DFT results

Compound & Space group & System & Functional & Remark & Result \\
\hline
Bi1.467Ga0.533Te3 & R-3m & random alloy & r²SCAN+rVV10 & The cell didn't keep the structure that is given, since its atoms moved up to 1.1 Å from their sites, so its values are those of a distorted form & volume 34.4 Å³/atom \\
molybdenum(VI) oxide & P63/m, No. 176 & Cl_O, 6h site at (0.01, 0.28, 0.25), in equilibrium with the host's decomposition products & r²SCAN with HSE06 band edges & further charges may be stable & formation energy with Fermi level in mid gap 1.58 eV \\